DFT results

compound	symmetry	theory	remark	result
Gd2W2O9	P21/c	r²SCAN+U	the magnetic order is undecided	largest atomic moment 6.87 μB; magnetisation 0.00 T; lead of parallel spins over the best other order -1 meV per magnetic atom
V2SiO5	P-1	r²SCANh	the magnetic order is undecided	largest atomic moment 1.53 μB; magnetisation 0.00 T; lead of parallel spins over the best other order -40 meV per magnetic atom
Hg3Cd8NbSe12	P1	r²SCAN+rVV10	-	largest atomic moment 1.21 μB; magnetisation 0.00 T; size of the spin polarisation at Fermi level 0.00 %; lead of parallel spins over the best other order -5 meV per magnetic atom
Ba16PO15	Im-3m	r²SCAN0	-	largest atomic moment 0.58 μB; magnetisation 0.00 T